1. Tl3TaS4 (space group I-43m): DFT (PBEsol) ΔE_f -0.64 eV per atom
2. BaHfSe3 (space group R-3c): DFT (r2SCAN) ΔE_f -1.88 eV per atom
3. RbErTe2 (space group R-3m): DFT (r2SCAN) ΔE_f -1.58 eV per atom
4. MgScB4 (space group Pmmm), superlattice period 1 + 1: PET-MAD-S 1.6 (machine-learned potential) ΔE_f -0.57 eV per atom
5. Ag2Ga2S3Se (space group R3m): r2SCAN+rVV10 (remark: doubtful: it includes the strain energy of another functional's geometry) ΔE_f -0.19 eV per atom
6. Ta3NbV2N6 (space group P-6): r2SCAN+SOC ΔE_f -1.23 eV per atom
7. NiIn2 (space group I4/mcm): hybrid DFT (HSE06) ΔE_f -0.18 eV per atom
8. PbCu2O2 (space group I41/amd): WC ΔE_f -0.59 eV per atom
9. RbMgInBr6 (space group P312): r2SCAN+D3(BJ)-ATM ΔE_f -1.66 eV per atom
10. ScHfIr2 (space group I4/mmm): hybrid DFT (HSE06) (remark: doubtful: it includes the strain energy of another functional's geometry) ΔE_f -1.15 eV per atom
11. Zr3N2 (space group R3m): AM05 (remark: doubtful: it includes the strain energy of another functional's geometry) ΔE_f -1.42 eV per atom
12. ordered K2Te0.5Se0.5 (space group P4/mmm): hybrid DFT (HSE06) ΔE_f -1.17 eV per atom
13. SnMoTe4 (space group P-6m2): r2SCAN+rVV10 ΔE_f -0.07 eV per atom
14. MgSc2Zr (space group P4/mmm): PET-MAD-S 1.6 (machine-learned potential) ΔE_f -0.02 eV per atom
15. SnCu (space group P6/mmm): TPSS ΔE_f 0.04 eV per atom
16. Au2Cu2SnBi (space group I4mm): MS1 ΔE_f -0.08 eV per atom
17. BaAg2SiS3Se (space group P1): r2SCAN+SOC ΔE_f -1.05 eV per atom
18. Zr2PtAl3 (space group Cmmm): DFT (r2SCAN) ΔE_f -0.72 eV per atom
19. TiCuAl2 (space group P4mm): DFT (PBEsol) ΔE_f -0.20 eV per atom
20. TeOH2 (space group Pca21): rVV10 ΔE_f -0.10 eV per atom
21. LaHTeSe (space group Pm): MACE-MPA-0 (machine-learned potential) ΔE_f -1.10 eV per atom
22. SrMgAuAg (space group R3m): DFT (r2SCAN) ΔE_f -0.49 eV per atom
23. Ba2CdSeO6 (space group Fm-3m): MACE-MPA-0+D3(BJ) (machine-learned potential) ΔE_f -1.95 eV per atom
24. Ta5Rh2 (space group I4/mmm): hybrid DFT (HSE06) ΔE_f -0.34 eV per atom